First-principles data

a-InGaZnO₄ obtained at a quenching rate of 3 K ps⁻¹, Zn atom (bonded to 4 O at 1.93 to 2.11 Å), quenched structure 1, no defects by r2SCAN with semicore states (remark: such values missed their lab check; a learned potential made the glass) => C_Q(⁶⁷Zn) 33.0 MHz